Calculated properties

## amorphous-phase Na2Si2O5, reaction Si-O + HF → Si-F + H-O of one molecule with one Si-O bond, at one 1.58 Å bond picked for a low product, with the attacked Si bonded to 4 O, and the leaving O to 1 Si and 3 Na at angles of 98°, 104° and 114° to the bond, in the product
r2SCAN+rVV10 results
remark: a learned potential made the glass; other bonds change too; the molecule splits at another bond first; the attacked bond doesn't fully break
distance between the attacked Si and the leaving O: 1.67 Å
Si···F separation of the attacked centre and the guest molecule's F: 1.83 Å
F–H distance (F from the molecule, H the transferred atom): 3.15 Å
internuclear distance r from the migrating H to the leaving-group O: 1.01 Å